First-principles data

compound	space group	case	method	band gap by PBEsol+U+V [eV]
CuMnO5Y2	Pmn21	element: Mn	PBEsol+U+V (U and V by linear response)	0.85